Mg₃InC [Pm-3m] by PBEsol+SOC -> formation energy from the elements 0.1 eV atom⁻¹